Simulation summary

formula, symmetry, system, method, calculated largest spacing between adjacent energy levels near the Fermi level [eV], calculated energy gap between occupied and unoccupied states [eV]
rhombohedral LiH3N3C3O3Cl, R3m, -, SCAN0, 7.518, 7.518
orthorhombic CsLaCdTe3, Cmcm, "S_{Te} center (4-fold site), 1 in 18", hybrid DFT (HSE06), 2.461, 2.461
cubic spinel ZnGa2O4, -, "As_{Ga} center, 1 in 8", DFT (r2SCAN), 1.436, 1.436
Ga3AlSe3S, P3m1, -, r2SCAN+rVV10, 1.381, 1.381